Computed values

Crystal, Space group, System, Functional, Remark, Result
β-Si₃N₄(0001) covered with NH₂ (6.0 nm⁻²) and NH (6.0 nm⁻²), -, "band of the N-H stretch of weakly hydrogen-bonded NH bonded to two Si (2 modes per cell) at the reacting site before the step N-H* + MoCl5 → N-MoCl4* + HCl, 1.5 nm² cell", r2SCAN+rVV10, not checked against measurements, surface-normal component of the infrared intensity per cell 22 km/mol
bixbyite In2O3, Ia-3, "Zn on In's site, charge 0, spin 1/2, on the In site with 6 O at a mean 2.19 Å, about C2 symmetry, nucleus: In with 6 O at 2.12 to 2.24 Å, 2.24 Å from the atom with the most spin, mean of 2 alike", DD-PBE0 on HSE06 geometries, "a lower, rearranged state exists", ¹¹⁵In nuclear quadrupole coupling constant 149 MHz; Voronoi spin population of the atom -0.004 electrons
the gas-phase dissociative electron attachment e⁻ + TiF4(NHMe2) → TiF4⁻ + HNMe2, -, -, PBE0-D3(BJ)//ωB97X-D3(BJ), not checked against measurements, thermodynamic threshold energy at 0 K -0.65 eV
Hf₀.₅Zr₀.₅O₂ in the antipolar Pbca structure with a cation-site Ce doping level of 6.25%, -, "clamped to the polar phase's (111) plane at +1% biaxial strain, in its own lowest orientation, one quasi-random Hf15Zr15Ce2O64 cell", r2SCAN meta-GGA, not checked against measurements, smallest of the three pseudocubic lattice parameters 5.088 Å; intermediate axis length of the pseudocubic unit cell 5.123 Å; longest edge of the pseudocubic cell 5.291 Å
(111)-oriented silicon in which every top surface atom carries one H atom, -, "etch step (*Si)3SiH + I(g) → (*Si)3Si• + HI(g) (I• taking H), 1.15 nm² cell", HSE06-D3(BJ)//r2SCAN+rVV10, this method missed its lab check on barriers; semilocal DFT tends to lower or remove radicals' barriers; the saddle may be that of another motion, "activation barrier relative to the adsorbed reactants 0.31 eV; overall activation energy (maximum energy rise from any state to any later state, desorption included) 0.58 eV"
amorphous HfO₂ surface bearing 6.7 OH groups per nm², -, "HfCl4 adsorbed on a full inhibitor layer of butanethiol (bound by BuSH + OH* → C4H9S* + H2O; 3.3 per nm²), less one molecule per cell,, 1.19 nm² cell", optB88-vdW//r2SCAN+rVV10, not checked against measurements; one patch of a glass that a learned potential made, E_ads of the molecule (negative = bound) -1.71 eV
bare Cu(111), -, "reaction EtOH → C2H5O* + H* (by C-H scission; EtOH = ethanol), 0.88 nm² cell, gas at 10 Pa", transition-state theory on r2SCAN+rVV10, this method missed its lab check on sticking probabilities; with estimated vibrations, "log₁₀ of the Arrhenius prefactor for the surface reaction starting from the adsorbed state, in s⁻¹, at 250 °C 12.6; log10(k/s⁻¹) from the adsorbed state at 250 °C 1.3"
clean RuAl(110) slab, -, "surface Ru atom (bonded to 6 Al and 4 Ru, and to O of the adsorbate; 0.1 Å above the adsorbate-free surface's top heavy atom) beside intact adsorbed SiMe3(OMe), coverage 1.00 per nm²", RPBE ΔSCF on r2SCAN+rVV10 geometries, "its lab check passed, but had no case like this; at best metastable, as a reacted form is lower", ruthenium 3d5/2 core-electron binding energy shift (ΔCEBE) from the same level in the substrate 0.06 eV